When Si3H8 on Si-terminated NbSi2(10-12) with 7.8 preadsorbed CH3 per nm² (1.53 nm² of surface per periodic cell) is calculated with RPBE//rev-vdW-DF2 (remark: the same calculation in rev-vdW-DF2 missed its lab check on clean surfaces; the surface itself rearranges; it may split as it lands; an adsorbed state may be short-lived; may include a further rebuilding of the surface; it binds differently on the clean surface), the weakening of adsorption relative to the clean surface (positive if weaker) is 0.32 eV.